DFT results

According to r2SCAN+rVV10, the reaction Ru(cymene)(chd) → C16H21Ru* + H* (by C-H scission; Ru(cymene)(chd) = (1,3-cyclohexadiene)(p-cymene)ruthenium) at a full inhibitor layer of bis(dimethylamino)dimethylsilane (bound by SiMe2(NMe2)2 → SiC6H17N2* + ½ H2; 1.9 per nm²) on Ru (0001), bare (cell footprint 1.57 nm²) (remark: not checked against measurements; the inhibitors move aside, over an unknown barrier) has an energy of the adsorbed products relative to the separated reactants of 0.46 eV.

At the optB88-vdW//rev-vdW-DF2 level, the reaction SiN* → N* + Si* on Mo(321) (remark: not checked against measurements) shows a reaction energy for separately adsorbed reactants and products of -0.44 eV.